Simulation summary

silicon ditelluride (SiTe₂) (space group Fdd2) was studied in r²SCAN, where its V/N equals 39.6 Å3/atom.

Within HSE06+D3(BJ), In₂Si₄O₁₁ (space group P-1) (remark: without LO-TO splitting) is found to have a highest-frequency Γ mode without LO–TO splitting of 1088 cm^-1.